According to DFT-r2SCAN, Pb3Sn3S4TeSe in Cm (remark: doubtful: it includes the strain energy of another functional's geometry) has a mixing energy relative to Pb$_3$Sn$_3$S$_4$Se$_2$ and Pb$_3$Sn$_3$S$_4$Te$_2$ in the P3m1 structure of 4.225 meV atom⁻¹.